DFT results

r2SCAN with a full core hole run on low-density amorphous structure of InGaZnO₄ at 5.24 grams per cubic centimetre, O atom (neighbours Ga at 1.86 Å (which has 4 O), Zn at 1.95 Å (4 O), In at 2.11 Å (5 O)), quenched, defect-free, sample ID 1, 1 eV broadening applied, energy calibrant: measured ZnO peak (remark: not checked against measurements; a learned potential made the glass) finished: O K-edge XANES peak height (absolute cross section, peak 1 of 3) = 0.92 Mb, O K-edge XAS intensity at the top of peak 2 of 3 (as a cross section) = 0.92 Mb, O K-edge XANES peak cross-section (peak 3 of 3) = 0.38 Mb